YIrGa2 (Cmcm) was studied in r²SCAN, where its interband ε2 (0.5 eV) equals 32, its interband ε2 (0.75 eV) equals 28, its interband ε2 (1 eV) equals 25, its interband ε2 (1.25 eV) equals 24, its interband ε2 (1.5 eV) equals 19 and its interband ε2 (2 eV) equals 20.

orthorhombic PtTl2F5 (No. 71) was studied in r²SCAN, where its energy above hull equals 99 meV/atom, its cohesive energy equals 3.49 eV/atom and its density equals 7.86 g/cm³.

orthorhombic GaAuLa2Te5 (No. 36) was studied in r²SCAN + spin-orbit coupling, where its r2SCAN gap with the coupling equals 0.08 eV.

cubic Mn7PbO12 was studied in HSE, where its computed gap of one spin equals 3.96 eV.